crystal; system; method; remark; Bader charge of Si (ground state) [e]; Bader charge of Si (with the core hole, counting its charge) [e]
dried amorphous SiO2, with strained, exposed Si and 1.4 free OH per nm²; "surface Si atom (bonded to 4 O, and to O of the adsorbate; 1.5 Å below the adsorbate-free surface's top heavy atom) beside intact adsorbed benzaldehyde, coverage 0.69 per nm²"; r2SCAN on r2SCAN+rVV10 geometries; "one small patch, and a learned potential made the glass; the surface is metastable, as it has a lower form; at best metastable, as a reacted form is lower"; 3.23; 3.35